Simulation summary

Calculations on cubic AlN (Fm-3m, #225) (-0.8% (111) biaxial strain) with PBE+D2 yield an energy relative to the unstrained cell of 2.439 meV/atom and a mean in-plane stress, positive in tension of -5.843 GPa. Calculations on monoclinic InGa₃PAs₃ (Pm, #6) (under uniaxial strain of -2.25% in the [010] direction, other dimensions fixed) with MACE-MPA-0+D3(BJ) (machine-learned potential) yield an energy relative to the unstrained cell of 4.611 meV/atom and a uniaxial stress, positive in tension of -2.840 GPa. Calculations on graphite (C) (P6₃/mmc, #194) (+1.12% [1-100]/[11-20] shear strain) with GFN1-xTB (tight binding) yield an energy relative to the unstrained cell of 1.390 meV/atom and a shear stress of 4.653 GPa. Calculations on tetragonal Ga₂Al₂PAs₃ (P-4m2, #115) (-0.5% (001) biaxial strain) with GFN1-xTB (tight binding) yield an energy relative to the unstrained cell of 0.314 meV/atom and a mean in-plane stress, positive in tension of -0.452 GPa. With PW91, we obtain for Y4Pd4AlBi (P4/m) (+1.5% uniaxial strain along [100]) (remark: doubtful) an energy relative to the unstrained cell of 1.380 meV/atom. With Stillinger-Weber (force field), we obtain for trigonal ZnCdHg₂S₂Te₂ (P3m1, #156) (+1% (0001) biaxial strain) an energy relative to the unstrained cell of 1.560 meV/atom and a mean in-plane stress, positive in tension of 0.895 GPa. With DFT (PBEsol), we obtain for rhombohedral Co₂PtNi₂ (R-3m, #166) (+1.6% (0001) biaxial strain) (remark: doubtful) an energy relative to the unstrained cell of 9.016 meV/atom. Calculations on trigonal Ga₃PAs₂ (P3m1, #156) (+1.5% (0001) biaxial strain) with SevenNet-0 (machine-learned potential) yield an energy relative to the unstrained cell of 3.684 meV/atom and a mean in-plane stress, positive in tension of 1.708 GPa. With DFT (PBE), we obtain for orthorhombic CdHg₃STe₃ (Pmm2, #25) (+0.75% uniaxial deformation along [100]) an energy relative to the unstrained cell of 0.210 meV/atom and a uniaxial stress, positive in tension of 0.281 GPa. With DFT (LDA), we obtain for Pb4S3Se (Cmmm) (+3% biaxial strain in the (001) plane, other dimensions held) an energy relative to the unstrained cell of 19.04 meV/atom and a mean in-plane stress, positive in tension of 3.830 GPa. Calculations on PtS (P42/mmc) (-1% biaxial strain in the (001) plane) with optB88-vdW yield an energy relative to the unstrained cell of 1.535 meV/atom and a mean in-plane stress, positive in tension of -1.375 GPa. With DFT (PBE), we obtain for InGaScAlO6 (R3) (-1.5% uniaxial strain along [0001]) an energy relative to the unstrained cell of 1.834 meV/atom and a uniaxial stress, positive in tension of -3.339 GPa. With PET-MAD-S 1.6+D3(BJ) (machine-learned potential), we obtain for CdZnCl4 (C2/m) (+2.4% biaxial strain in the (100) plane, other dimensions held) an energy relative to the unstrained cell of 7.748 meV/atom and a mean in-plane stress, positive in tension of 2.149 GPa. Calculations on orthorhombic ordered AlP₀.₂₅As₀.₇₅ (Amm2, #38) (+2.25% (001) biaxial strain) with DFT (PBE) yield an energy relative to the unstrained cell of 7.590 meV/atom and a mean in-plane stress, positive in tension of 2.335 GPa. With rev-vdW-DF2, we obtain for monoclinic PbGeSSe (Pm, #6) (biaxially strained by +2.4% in the (001) plane, cell otherwise fixed) an energy relative to the unstrained cell of 7.917 meV/atom and a mean in-plane stress, positive in tension of 2.058 GPa. Calculations on monoclinic AlNbO₄ (-1.2% uniaxial deformation along [100]) with MACE-MPA-0 (machine-learned potential) yield an energy relative to the unstrained cell of 0.985 meV/atom and a uniaxial stress, positive in tension of -2.172 GPa. With GFN1-xTB (tight binding), we obtain for orthorhombic Ga₂AlPAs₂ (Imm2, #44) (-1.2% uniaxial deformation along [001]) an energy relative to the unstrained cell of 0.613 meV/atom and a uniaxial stress, positive in tension of -0.716 GPa. Calculations on D022 MoAl₃ (+0.8% uniaxial deformation along [110]) with SevenNet-l3i5 (machine-learned potential) yield an energy relative to the unstrained cell of 0.319 meV/atom and a uniaxial stress, positive in tension of 0.832 GPa. Calculations on a 2D sheet of ordered AlSe₀.₅S₀.₅ (in-plane strain: +2%, biaxial) with revPBE yield an energy relative to the unstrained cell of 6.022 meV/atom and a mean in-plane stress, positive in tension of 1.728 N/m. Calculations on tetragonal HgBr₂ (P4₂/nmc, #137) (-1% (001) biaxial strain) with r²SCAN+D3(BJ) yield an energy relative to the unstrained cell of 0.350 meV/atom and a mean in-plane stress, positive in tension of -0.160 GPa. Calculations on monoclinic MgCdZnO₃ (Cm, #8) (+2% uniaxial deformation along [001]) with DFT (LDA) yield an energy relative to the unstrained cell of 0.711 meV/atom and a uniaxial stress, positive in tension of 0.942 GPa. With PW91, we obtain for orthorhombic W₂MoO₉ (Cmmm, #65) (+1.5% [100]/[010] shear strain) an energy relative to the unstrained cell of 2.717 meV/atom and a shear stress of 4.110 GPa. With PET-OMat-S (machine-learned potential), we obtain for orthorhombic PtNiGeSi (Pmc2₁, #26) (+0.5% (001) biaxial strain) an energy relative to the unstrained cell of 0.365 meV/atom and a mean in-plane stress, positive in tension of 0.780 GPa. Calculations on cubic SrNbO₃ (+1.2% (001) biaxial strain) with AM05 (remark: doubtful: it includes the strain energy of another functional's geometry) yield an energy relative to the unstrained cell of 11.49 meV/atom. Calculations on monoclinic ordered Ge₂.₅Si₀.₅N₄ (Pm, #6) (-0.5% uniaxial deformation along [010]) with DFT (PBEsol) yield an energy relative to the unstrained cell of 0.381 meV/atom and a uniaxial stress, positive in tension of -1.968 GPa. With DFT (LDA), we obtain for a 2D sheet of BiSbS₃ (in-plane strain: +1.6%, biaxial) an energy relative to the unstrained cell of 4.331 meV/atom and a mean in-plane stress, positive in tension of 1.593 N/m. With PET-MAD-S 1.6 (machine-learned potential), we obtain for monoclinic Ga₂TiO₅ (C2/c, #15) (+1.6% uniaxial deformation along [010]) an energy relative to the unstrained cell of 1.973 meV/atom and a uniaxial stress, positive in tension of 3.973 GPa. With DFT (PBEsol), we obtain for TiO₂-II (-1.2% (010) biaxial strain) an energy relative to the unstrained cell of 3.547 meV/atom and a mean in-plane stress, positive in tension of -4.359 GPa. Calculations on Cd2SnZnO4 (Pm) (-2.4% biaxial strain in the (001) plane) with r²SCAN+D3(BJ) yield an energy relative to the unstrained cell of 6.009 meV/atom and a mean in-plane stress, positive in tension of -2.507 GPa. Calculations on Ga2BAs3 (P3m1) (+2% biaxial strain in the (0001) plane, other dimensions held) with DFT (r2SCAN) yield an energy relative to the unstrained cell of 9.561 meV/atom and a mean in-plane stress, positive in tension of 3.750 GPa. With rev-vdW-DF2, we obtain for hexagonal WHfS₄ (P-6m2, #187) (+1.6% (0001) biaxial strain) an energy relative to the unstrained cell of 7.056 meV/atom and a mean in-plane stress, positive in tension of 3.647 GPa. With PET-OMat-S (machine-learned potential), we obtain for a sheet of SnSSe (+3% biaxial strain in its plane) an energy relative to the unstrained cell of 16.47 meV/atom and a mean in-plane stress, positive in tension of 1.980 N/m.